Relaxed structures from a DFT study of Ga on Hf's site next to Sc on Hf's site in HfZrO4 (Pc); polar orthorhombic phase, Hf and Zr in alternate (001) planes

They can include metastable forms, forms that only their symmetry keeps from distorting, and reference structures, such as a clean host or a free molecule. Many lattices were held, and may come from another functional. Learned potentials proposed many of the starting structures, and made any amorphous part.

A supercell with the defect (1 Ga, 22 Hf, 96 O, 1 Sc and 24 Zr atoms, charge -1, net moment 1 μB), relaxed in HSE06:
144
Lattice="-5.2731 -10.1022 5.0861 -5.25 5.0511 -10.1482 5.2808 -5.0511 -10.1641" pbc="T T T"
Zr -0.145 -1.181 -17.777
O -1.396 0.187 -16.483
O -1.463 -4.912 -16.423
O -0.711 -2.203 -15.956
Hf 0.187 -3.871 -15.218
Hf -2.435 -1.17 -15.224
Ga -2.257 -6.183 -15.02
O -3.734 -5.242 -14.07
O -3.816 -0.176 -13.96
O -1.184 0.187 -13.96
O -1.13 -4.87 -13.917
O -1.899 -7.234 -13.378
O -4.539 -2.892 -13.412
O 0.711 -2.866 -13.426
O -1.919 -2.18 -13.432
O -4.542 -7.941 -13.344
Zr -2.792 -8.909 -12.678
Zr -5.376 -6.253 -12.707
Zr -0.121 -6.254 -12.658
Zr -2.76 -3.89 -12.716
Zr 2.497 -3.872 -12.683
Zr -0.148 -1.182 -12.685
Zr -2.789 1.198 -12.681
O -4.043 -10.29 -11.395
O -1.403 -9.928 -11.414
O -4.029 -5.231 -11.444
O 1.209 -5.22 -11.401
O -1.408 -4.865 -11.395
O 3.809 -4.927 -11.436
O -4.042 -0.177 -11.404
O -1.425 0.19 -11.405
O -5.972 -7.241 -10.867
O -0.712 -7.25 -10.859
O -3.348 -2.855 -10.873
O 1.927 -2.851 -10.881
O -5.977 -2.202 -10.89
O -0.716 -2.192 -10.874
O -3.369 2.222 -10.883
O -3.34 -7.915 -10.834
Hf 0.199 -8.935 -10.152
Hf -5.069 -3.869 -10.16
Hf -2.452 -11.275 -10.148
Hf -5.08 -8.925 -10.146
Hf -2.44 -6.229 -10.145
Hf 2.812 -6.238 -10.136
Hf 0.178 -3.87 -10.149
Hf -2.454 -1.177 -10.146
Hf -5.083 1.168 -10.125
O -3.829 -10.28 -8.882
O -1.199 -9.911 -8.893
O -3.831 -5.224 -8.905
O 1.429 -5.221 -8.89
O -6.461 -4.869 -8.889
O -1.193 -4.868 -8.882
O 4.036 -4.89 -8.881
O -3.818 -0.175 -8.881
O -6.452 0.168 -8.85
O -1.183 0.174 -8.888
O -1.937 -12.291 -8.365
O 0.712 -7.893 -8.397
O 0.713 -2.858 -8.361
O -7.181 -2.202 -8.385
O -1.927 -2.181 -8.352
O -4.574 -7.917 -8.341
O -7.198 -7.223 -8.349
O -1.94 -7.217 -8.337
O 3.338 -7.249 -8.349
O -4.572 -2.866 -8.341
O -4.559 2.177 -8.342
Zr -8.038 -3.886 -7.66
Zr -0.167 -11.284 -7.608
Zr -2.795 -8.916 -7.606
Zr 2.465 -8.95 -7.572
Zr -5.425 -6.242 -7.604
Zr -0.149 -6.242 -7.612
Zr -2.797 -3.859 -7.61
Zr 2.481 -3.874 -7.623
Zr -5.469 -1.2 -7.552
Zr -0.15 -1.183 -7.616
Zr -2.795 1.187 -7.603
O 1.057 -10.118 -6.475
O -4.08 -10.27 -6.329
O -1.489 -9.931 -6.33
O -4.057 -5.223 -6.341
O 1.21 -5.213 -6.335
O -9.284 -5.144 -6.331
O -1.427 -4.858 -6.327
O -6.699 -4.844 -6.328
O -4.073 -0.176 -6.32
O -1.418 0.181 -6.33
O -0.662 -12.286 -5.813
O -3.375 -7.889 -5.8
O 1.898 -7.86 -5.803
O -6.004 -7.237 -5.797
O -0.734 -7.25 -5.814
O -3.378 -2.833 -5.804
O 1.909 -2.849 -5.805
O -8.538 -2.59 -5.782
O -6.044 -2.229 -5.757
O -0.728 -2.2 -5.813
O -3.356 2.196 -5.794
Hf -2.437 -11.292 -5.066
Hf -5.096 -8.916 -5.067
Hf 0.181 -8.929 -5.089
Hf -7.747 -6.201 -5.063
Hf -2.452 -6.227 -5.078
Hf -5.092 -3.878 -5.06
Hf 0.175 -3.863 -5.066
Hf -2.446 -1.177 -5.059
Sc 0.129 -13.992 -4.994
O -3.814 -10.274 -3.818
O -1.17 -9.936 -3.817
O -9.096 -5.249 -3.781
O -3.829 -5.233 -3.819
O -6.469 -4.876 -3.81
O -1.191 -4.884 -3.809
O -3.806 -0.18 -3.798
O -1.175 0.178 -3.808
O -1.924 -12.286 -3.271
O -4.564 -7.922 -3.267
O -7.2 -7.241 -3.273
O -1.925 -7.239 -3.285
O -4.552 -2.876 -3.277
O 0.695 -2.857 -3.272
O -1.916 -2.19 -3.287
Zr -2.781 -8.921 -2.535
Zr -0.148 -6.251 -2.536
Zr -5.434 -6.239 -2.53
Zr -2.783 -3.867 -2.537
Zr -0.15 -1.156 -2.486
O -4.054 -10.28 -1.262
O -1.413 -9.918 -1.262
O -4.049 -5.237 -1.274
O -1.415 -4.868 -1.247
O -3.367 -2.847 -0.754
O -3.361 -7.907 -0.724
O -5.996 -7.251 -0.716
O -0.724 -2.202 -0.704
Hf -2.45 -11.285 -0.012
Hf -5.093 -8.923 0.009
Hf -2.46 -6.227 0
O -3.829 -10.281 1.249
O -3.827 -5.228 1.228
O -4.549 -7.919 1.812
